rhombohedral Pb4SSe2Te (space group R3m), R3m ordering, 10% unlike pairs by SevenNet-l3i5 (machine-learned potential) -> energy of formation -0.52 eV per atom
W3Hf2Ta3C8 (space group P2/m), on the lattice of Cr3Hf2Ta3C8 by HSE12s -> density of states within about 0.4 eV of the Fermi level 0.229 states/eV per atom
orthorhombic AsPSr2Zn (space group Cmc21) by GGA-PBEsol -> lattice constant a 4.221 Å, lattice constant b 16.00 Å, lattice constant c 7.542 Å, density 4.520 g/cm³, mean distance to the nearest neighbour 2.703 Å
Ge2SeTe, sheet, +1.5% uniaxial strain along a shortest lattice vector by HSE -> mean electron mass 0.10 electron masses